{"compound": "tetragonal La₂Rh₃CuGa₄", "space_group": "P4̄m2, #115", "system": "Pt dopant on a Rh site (4-fold site), 8.33% Pt", "method": "r2SCAN", "electronic density of states near the Fermi level (within about 0.4 eV) [states/eV per atom]": 0.661}
{"compound": "monoclinic PtPdTe₄(110) surface", "space_group": "C2/m, #12", "system": "7.9 Å film", "method": "r2SCAN", "electronic density of states near the Fermi level (within about 0.2 eV) [states/eV per atom]": 0.367}
{"compound": "rhombohedral La₈AsTe₄S₃", "space_group": "R3̄m, #166", "system": "neutral interstitial As, 32-atom cell", "method": "rev-vdW-DF2", "electronic density of states near the Fermi level (within about 0.4 eV) [states/eV per atom]": 0.408}
{"compound": "tetragonal ordered TiCoCuGa₀.₅Al₀.₂₅In₀.₂₅", "space_group": "I4̄2m, #121", "method": "PET-OMat-S (machine-learned potential)", "cell volume per atom [Å3/atom]": 13.4}
{"compound": "orthorhombic CaCu₂In", "space_group": "Pmma, #51", "system": "neutral missing In atom, 32-atom cell, from the pure elements", "method": "r2SCAN", "E_form [eV]": 1.59}
{"compound": "Ti2VO6", "space_group": "Pnnm", "system": "(001) surface, 12.4 Å film", "method": "PBEsol", "electronic density of states near the Fermi level (within about 0.2 eV) [states/eV per atom]": 0.384, "spin polarization near EF [%]": 99.37, "largest atomic spin magnetic moment [Bohr magnetons]": 0.737}
{"compound": "Au6CuIn2", "space_group": "P42/mnm", "method": "PET-OMat-S (machine-learned potential)", "lowest q = 0 optical phonon frequency ν_opt (minus sign if imaginary) [1/cm]": 31.90}
{"compound": "hexagonal YAuSi(101̄0) surface", "space_group": "P6̄2m, #189", "system": "18.0 Å film", "method": "PBEsol", "surface energy per unit area [J/m2]": 1.70}
{"compound": "FeIn2Se4", "space_group": "I-42m", "system": "Ag substituting for Fe, 1 in 5", "method": "HSE12s", "total spin moment per cell [Bohr magnetons]": 15, "largest atomic spin magnetic moment [Bohr magnetons]": 3.632}
{"compound": "ScAuIn", "system": "film with its surfaces parallel to the (112̄0) planes, about 9 Å thick, with Al for the outermost In", "method": "HSE06", "electronic density of states near the Fermi level (within about 0.2 eV) [states/eV per atom]": 0.683}
{"compound": "rhombohedral ZrBrCl", "space_group": "R3m, #160", "system": "2D form, 4 layers", "method": "N12-SX", "remark": "doubtful", "EA [eV]": 3.90}
{"compound": "Ba4TeI4", "space_group": "C2/m", "method": "PBEsol", "B0 [GPa]": 15}
{"compound": "cubic TaFe₄Rh", "space_group": "F4̄3m, #216", "system": "Ru dopant on a Fe site, 1 in 16", "method": "r2SCAN", "electronic density of states near the Fermi level (within about 0.4 eV) [states/eV per atom]": 0.843, "spin polarization near EF [%]": -30.80, "total spin moment per cell [Bohr magnetons]": 35.32, "largest atomic spin magnetic moment [Bohr magnetons]": 2.399}
{"compound": "hexagonal Hf₄GaSnN₂", "space_group": "P6̄m2, #187", "system": "Nb dopant on a Hf site (site 2 of 2), 1 in 16", "method": "optPBE-vdW", "substitutional energy [eV]": 0.86}
{"compound": "monoclinic PdCuBr₆", "space_group": "C2/m, #12", "system": "2D form, 1 layer", "method": "PET-OMat-S (machine-learned potential)", "remark": "doubtful: it includes the strain energy of another functional's geometry", "E_f [eV per atom]": -0.37}
{"compound": "TaNbMo2", "space_group": "Cmm2", "method": "MACE-MPA-0 (machine-learned potential)", "remark": "without LO-TO splitting", "top zone-centre optical mode [1/cm]": 230}
{"compound": "rhombohedral Ga₇Te₁₀", "space_group": "R32, #155", "system": "P dopant on a Te site (site 3 of 5), 1 in 20", "method": "r2SCAN", "a [angstrom]": 14.87, "c-axis lattice parameter [angstrom]": 17.98, "average distance from the dopant site to its 2 nearest neighbors [angstrom]": 2.363, "ΔV_atom/V_atom [%]": 1.986}
{"compound": "tetragonal RuSn₂", "space_group": "I4/mcm, #140", "system": "Os dopant on a Ru site, 12.5% Os", "method": "PBEsol", "electronic density of states near the Fermi level (within about 0.4 eV) [states/eV per atom]": 0.670}
{"compound": "orthorhombic PbHgZn₂Te₄", "space_group": "Pmm2, #25", "system": "neutral missing Te atom (next to 1 Hg, 1 Pb and 2 Zn), 32-atom cell, from the pure elements", "method": "PET-OMat-S (machine-learned potential)", "E_form [eV]": 0.99}
{"compound": "tetragonal SrFeCoSi₂", "space_group": "I4̄m2, #119", "method": "PBEsol", "elastic constant C33 [GPa]": 93.15, "elastic constant C44 [GPa]": 79.73, "VRH Poisson's ratio": 0.181, "vL (polycrystal) [km s⁻¹]": 5.801, "speed of sound (shear waves, polycrystal) [km s⁻¹]": 3.619, "Debye temperature ΘD from the average sound velocity [K]": 470.5}
{"compound": "trigonal Sr₃VSi₂O₈", "space_group": "P3̄m1, #164", "system": "Sn dopant on a Si site, 1 in 6", "method": "r2SCAN", "total spin moment per cell [Bohr magnetons]": 9, "largest atomic spin magnetic moment [Bohr magnetons]": 2.289}
{"compound": "YZrPSe", "space_group": "R3m", "system": "(11-20) surface, 7.5 Å film", "method": "mBEEF", "remark": "doubtful: it includes the strain energy of another functional's geometry", "surface energy per unit area [J/m2]": 1.19}
{"compound": "Hf5ZrC3O2", "space_group": "P1", "method": "MACE-MPA-0 (machine-learned potential)", "cell volume per atom [Å3/atom]": 13.3}
{"compound": "PdPtGe", "space_group": "I-4m2", "method": "PBEsol+DMFT", "maximum long-time d-shell magnetic moment in the paramagnetic phase [Bohr magnetons]": 0.006, "largest instantaneous d-shell moment m_inst [Bohr magnetons]": 0.755}